DFT results

LAK on r2SCAN geometries predicts that an In atom (bonded to 4 O; to 5 O without the defect; 2.46 Å from the defect) at an O vacancy holding one H (charge +1; as H on metal; the missing O was bonded to 2 In and 1 Ga; nearest metals Ga at 1.9 Å, In at 2.1 Å, In at 2.5 Å, Ga at 3.3 Å and In at 3.7 Å) in amorphous InGaZnO4 of low density (4.75 g/cm³) (remark: such values missed their lab check, which had only other elements; a learned potential made the glass) has a nuclear quadrupole interaction constant C_Q(¹¹⁵In) of -189 MHz.